{"formula": "pristine Ir(111)", "case": "ordered monolayer of the sulfonic acid C18H38O3S (R-SO3H → RSO3* + ½ H2, R = octadecyl), packing density 3.93 molecules/nm², 1 per supercell", "xc": "rev-vdW-DF2", "remark": "this kind of calculation missed its lab check; such changes were mostly too negative", "coating-induced work function change [eV]": -0.46}